Formula	Space group	Case	Method	Remark	Result
Cs2ThH2S4	P-1	-	MACE-MPA-0 (machine-learned potential)	without LO-TO splitting	top zone-centre optical mode 2515 cm⁻¹
V-Mo-Mn compound V2MoMn	F-43m	(110) face, 10.4 Å thick film	HSE06	-	calculated Eg 0.00 eV